{"formula": "cubic zinc-blende AlN with 16.7% of the cations substituted by Y", "case": "σ = 0, single SQS configuration, Al40Y8N48", "xc": "HSE06 on r2SCAN+rVV10 geometries", "remark": "not checked against measurements", "valence band top measured from that of the wurtzite phase, using anion alignment [eV]": -0.38, "conduction band edge position relative to the wurtzite conduction band edge, aligned at the anions [eV]": -0.36}
{"formula": "rock salt AlN with In on 8.33% of the cation sites", "case": "stress-free, one quasi-random Al44In4N48 cell", "xc": "HSE06 on r2SCAN+rVV10 geometries", "remark": "not checked against measurements", "valence band top measured from that of the wurtzite phase, using anion alignment [eV]": 0.52, "conduction band edge position relative to the wurtzite conduction band edge, aligned at the anions [eV]": 1.46}
{"formula": "cubic (zinc blende) Al0.67Sc0.33N with 18.8 cation% substitutional Zn and compensating N vacancies (6.25% of N sites)", "case": "σ = 0, single SQS configuration, Al23Sc16Zn9N45", "xc": "HSE06 on r2SCAN+rVV10 geometries", "remark": "not checked against measurements", "valence band top measured from that of the wurtzite phase, using anion alignment [eV]": -0.12, "conduction band edge position relative to the wurtzite conduction band edge, aligned at the anions [eV]": -0.10}
{"formula": "rocksalt-structured AlN with 4.17% of its cation sites taken by Ca and 4.17% by Si", "case": "σ = 0, single SQS configuration, Al44Ca2Si2N48", "xc": "HSE06 on r2SCAN+rVV10 geometries", "remark": "not checked against measurements", "valence band top measured from that of the wurtzite phase, using anion alignment [eV]": 0.51, "conduction band edge position relative to the wurtzite conduction band edge, aligned at the anions [eV]": 0.67}
{"formula": "Mg/Ti co-doped zinc-blende AlN (12.5% Mg and 12.5% Ti, as fractions of cation sites)", "case": "σ = 0, single SQS configuration, Al36Mg6Ti6N48", "xc": "HSE06 on r2SCAN+rVV10 geometries", "remark": "not checked against measurements", "valence band top measured from that of the wurtzite phase, using anion alignment [eV]": -0.29, "conduction band edge position relative to the wurtzite conduction band edge, aligned at the anions [eV]": 0.10}
{"formula": "Lu-doped rocksalt Ga0.75Sc0.25N with 2.08% of the cation sites substituted", "case": "σ = 0, single SQS configuration, Ga35Sc12LuN48", "xc": "HSE06 on r2SCAN+rVV10 geometries", "remark": "not checked against measurements", "valence band top measured from that of the wurtzite phase, using anion alignment [eV]": 0.60, "conduction band edge position relative to the wurtzite conduction band edge, aligned at the anions [eV]": -0.40}
{"formula": "cubic zinc-blende GaN with 25% of the cations substituted by Sc", "case": "σ = 0, single SQS configuration, Ga36Sc12N48", "xc": "HSE06 on r2SCAN+rVV10 geometries", "remark": "not checked against measurements", "valence band top measured from that of the wurtzite phase, using anion alignment [eV]": -0.14, "conduction band edge position relative to the wurtzite conduction band edge, aligned at the anions [eV]": -0.20}
{"formula": "layered hexagonal (held flat) GaN with compensating vacancies on 4.17% of the cation sites and compensating vacancies on 4.17% of the N sites", "case": "unstrained Ga46N46 supercell", "xc": "HSE06 on r2SCAN+rVV10 geometries", "remark": "not checked against measurements", "valence band top measured from that of the wurtzite phase, using anion alignment [eV]": 0.02, "conduction band edge position relative to the wurtzite conduction band edge, aligned at the anions [eV]": -0.19}